* SrRh2Ga2 (space group I4/mmm), neutral N interstitial, 25-atom cell: TM DOS within ~0.4 eV of EF 0.266 states/eV per atom
* IrAu₂Zn₅ intermetallic (space group C2/m, monoclinic), neutral interstitial boron, simulation box of 32 atoms: r2SCAN+SOC DOS within ~0.4 eV of EF 0.264 states/eV per atom
* SrNiTeO₆ (space group P312, trigonal): HSE06 calculated bandgap 3.30 eV
* tin niobium oxide (Sn₂Nb₂O₇) (space group C2/m, monoclinic), gallium on the tin site, x_Ga = 25%: r2SCAN total spin moment ms of the cell 1 μ_B
* potassium lithium antimonide (K₅LiSb₂) (space group R3̄m, rhombohedral): HSE06 cell volume per atom 38.2 Å3/atom
* c-BP, cadmium on the boron site, 1 of 27 replaced: r2SCAN+rVV10 (remark: doubtful) total spin moment ms of the cell 0.407 μ_B, largest local magnetic moment (spin contribution) 0.024 μ_B
* 2H-TaS₂, rhodium on the tantalum site, 1 of 8 replaced: r2SCAN+D3(BJ) ΔE_sub 1.75 eV
* manganese cobalt germanide (MnCo₂Ge) (space group Fm3̄m, cubic), silver on the germanium site, 1 of 8 replaced: PBEsol DOS within ~0.4 eV of EF 0.485 states/eV per atom, electron spin polarization in an energy window around EF 56.07 %, total spin moment ms of the cell 37.14 μ_B, largest local magnetic moment (spin contribution) 2.981 μ_B
* TiCoNiCu (space group F-43m), Rh substituting for Ni, 1 in 8: PBEsol ΔE_sub -0.44 eV
* double perovskite MgLa₂GeO₆, silicon on the germanium site, 1 of 4 replaced: HSE06 ΔE_sub -3.15 eV
* MoSi2-type Au₂Al: r2SCAN+SOC DOS within ~0.4 eV of EF 0.224 states/eV per atom
* ScNiCu intermetallic (space group I4mm, tetragonal), (110) surface, 9.0 Å thick: HSE06 DOS within ~0.2 eV of EF 0.444 states/eV per atom
* Ba4NiO6 (space group R-3c): PBEsol+DMFT largest local d moment surviving at long times in the paramagnet 0.047 μ_B, largest instantaneous d-shell magnetic moment 1.198 μ_B
* lanthanum gallium silicide (LaGa₂Si₂) (space group P3̄m1, trigonal): PBEsol DOS within ~0.4 eV of EF 0.376 states/eV per atom
* Fe5Co3B8 (space group Cm): PBEsol DOS within ~0.4 eV of EF 0.732 states/eV per atom, electron spin polarization in an energy window around EF -55.35 %, largest local magnetic moment (spin contribution) 1.089 μ_B, ΔH_mix relative to FeB (Pnma) and CoB (Pnma) 18.88 meV atom⁻¹
* Sr2Pt3Al4Ge (space group P-4m2), Sn substituting for Ge, 1 in 4: HSE06 DOS within ~0.4 eV of EF 0.404 states/eV per atom
* Nb2Rh3Zn (space group P4/mmm): r2SCAN cell volume per atom 14.9 Å3/atom
* HfPdAgAl intermetallic (space group F4̄3m, cubic), (110) surface, 11.4 Å thick: HSE06 (remark: doubtful: it includes the strain energy of another functional's geometry) γ_surf 1.43 J/m2
* PtIn₄ intermetallic (space group P4/nbm, tetragonal): r2SCAN (remark: doubtful: it includes the strain energy of another functional's geometry) formation enthalpy -0.32 eV atom⁻¹
* Sc₂GeS (space group R3̄m, rhombohedral), nitrogen on the sulfur site, 1 of 7 replaced: PBEsol ΔE_sub 1.33 eV
* FeSb₂O₆, (100) slab, around 9 angstroms thick, outermost oxygen swapped out for sulfur: HSE06 magnetization M 0.44 μB per atom
* lithium ruthenium tin oxide (Li₂RuSnO₆) (space group Pnn2, orthorhombic): MACE-MPA-0 (machine-learned potential) bulk modulus B0 88 GPa
* RbAuSeS2 (space group C2/c): MS0 (remark: doubtful) harmonic mean of the directional hole effective masses 1.382 m₀
* Ti₂Sn intermetallic (space group P6₃/mmc, hexagonal): r2SCAN DOS within ~0.4 eV of EF 0.783 states/eV per atom
* Ag₂CdSiSSe₃ (space group Cm, monoclinic), (010) surface, 4.1 Å thick: LDA ionization potential (IP) 5.60 eV
* Sn2Ge8Se3S3Te4 (space group Amm2): LDA (remark: doubtful: it includes the strain energy of another functional's geometry) formation enthalpy -0.20 eV atom⁻¹
* GaVO4 (space group Cmcm): PBEsol calculated widest band gap in the vicinity of the Fermi level 3.121 eV, calculated E_gap (HOMO-LUMO) 3.121 eV
* InGaSe2 (space group Pmma), sheet, 2 layers: rVV10 electron affinity χ 4.83 eV
* BaCaZn2Ge2 (space group P-3m1): PET-OMAD-S (machine-learned potential) (remark: without LO-TO splitting) ω_max(Γ) 217 1/cm
* Ca₂LaInSe₂S₂ (space group P2/m, monoclinic): PBEsol formation enthalpy -1.67 eV atom⁻¹
* tantalum titanium silicide (Ta₅Ti₃Si₈) (space group Cm, monoclinic): r2SCAN mean nearest-neighbour (NN) distance of titanium for a coordination number of 7 2.620 angstrom, mean nearest-neighbour (NN) distance of tantalum for a coordination number of 7 2.634 angstrom
* K2HgGeSe4 (space group I-42m), (100) surface, 15.9 Å film: r2SCAN electron affinity χ 3.80 eV